r2SCAN meta-GGA predicts that Mn on the Ni site at the (110) twin boundary in MnP-type NiSi (solute coverage of 2.94 nm⁻²) has a minimum Mn–Si separation of 2.31 Å, a minimum Mn–Ni separation of 2.58 Å, a Bader charge of the Mn solute of 0.25 e and a Δδn (normal expansion, relative to clean GB) of 0.03 Å.
rev-vdW-DF2 gives N2 on Mo(110) with 16.9 preadsorbed Si atoms per nm² (A = 1.12 nm²) a net QTAIM charge on the adsorbate of -0.03 e, an adsorbate-induced work function change of 0.00 eV and a highest harmonic vibrational frequency of the adsorbate of 2340 cm^-1.